* arsenic triselenide (space group C2/m), Nb incorporated on the As sublattice (Nb_{As}), Wyckoff position 4i, 6-fold coordinated by Se, average bond length 2.68 Å: DD-RSH-CAM (remark: a charge may not be stable; this method missed its lab check) lowest stable charge -2 e
* 3R-molybdenum disulfide, Be incorporated on the Mo sublattice (Be_{Mo}): DD-RSH-CAM (remark: a charge may not be stable; a lower state may be missing; a further charge may be stable) lowest stable charge -2 e